DFT results

At the HSE06 ΔSCF on r²SCAN+rVV10 geometries level, a Ga atom (in a molecule with no bond to the surface; bonded to 2 C) of intact adsorbed GaMe3 on bare (10$\bar{1}$0)-oriented β-Si$_3$N$_4$ surface (surface coverage 0.76 nm⁻²) (remark: its lab check passed, but had no case like this; partly dissociated, with a bond stretched by over 18%; its calibration, in a metal, may not carry over; at best metastable, as a reacted form is lower; less sure, as electrons probably drifted into a level that the hole pulls down; a charge-transfer final state, so the main line may lie higher) shows a core-level Ga 2p3/2 binding energy (from the vacuum level of the adsorbate-free surface, calibrated to one measured line) of 1125.50 eV.

At the r²SCAN ΔSCF on r²SCAN+rVV10 geometries level, a Ga atom (in C4H10Ga; bonded to 2 C, and to 2 O of the surface) of reacted GaEt3 (split into C4H10Ga (on O) and C2H5CuO (with CuO from the slab, with no bond to the surface)) on clean Cu$_2$O(111) (surface coverage 0.81 nm⁻²) (remark: its lab check passed, but had no case like this; another termination may be more stable; the surface is metastable, as it has a lower form; includes a rearrangement of the slab; its calibration, in a metal, may not carry over; other products may be lower) shows a core-level Ga 2p3/2 binding energy (from the vacuum level of the adsorbate-free surface, calibrated to one measured line) of 1121.90 eV.

According to r²SCAN ΔSCF on r²SCAN+rVV10 geometries, a Ga atom (in Cl2Ga; bonded to 2 Cl, and to 2 O of the surface) of the adsorbed product of the step O-H* + GaCl3 → O-GaCl2* + HCl on (0001)-oriented wurtzite-phase ZnO, surface-hydroxylated to 5.6 bridging OH groups/nm² (surface coverage 0.92 nm⁻²) (remark: its lab check passed, but had no case like this; the slab has an unscreened polarization field; the slab's own field lowers the top's lines by roughly 0.2 eV against the substrate's; its calibration, in a metal, may not carry over; the product may have lower forms) has a core-level Ga 2p3/2 binding energy (from the vacuum level of the adsorbate-free surface, calibrated to one measured line) of 1121.13 eV.

At the r²SCAN ΔSCF on r²SCAN+rVV10 geometries level, a surface Ga atom (bonded to 3 O, and to F of the adsorbate; 0.1 Å below the adsorbate-free surface's top heavy atom; Ga-O 1.80 to 1.88 Å, Ga-adsorbate F 1.89 Å) beside reacted HF (split into F (on Ga) and H (on O)) on bare β-Ga2O3(010) (coverage 0.73 per nm²) (remark: its lab check passed, but had no case like this; the surface is metastable, as it has a lower form; its calibration, in a metal, may not carry over; other products may be lower) shows a core-level Ga 2p3/2 binding energy (from the vacuum level of the adsorbate-free surface, calibrated to one measured line) of 1124.18 eV.

At the HSE06 ΔSCF on r²SCAN+rVV10 geometries level, a Ga atom (in C2H6Ga; bonded to 2 C, and to Si of the surface) of reacted GaMe3 (split into C2H6Ga (on Si) and CH3 (on Si)) on (2×2) adatom and rest-atom reconstruction of bare Si(111) (surface coverage 0.65 nm⁻²) (remark: its lab check passed, but had no case like this; the real surface's full reconstruction is left out; its calibration, in a metal, may not carry over; other products may be lower) shows a core-level Ga 2p3/2 binding energy (from the vacuum level of the adsorbate-free surface, calibrated to one measured line) of 1122.05 eV.

According to PBEsol ΔSCF on r²SCAN+rVV10 geometries, a surface Ga atom (bonded to 3 As, and to C of the adsorbate; 0.3 Å below the adsorbate-free surface's top heavy atom) beside intact adsorbed AlMe3 on clean GaAs(110) (surface coverage 0.74 nm⁻²) (remark: its lab check passed, but had no case like this; its calibration, in a metal, may not carry over) has a core-level Ga 2p3/2 binding energy (from the vacuum level of the adsorbate-free surface, calibrated to one measured line) of 1121.33 eV.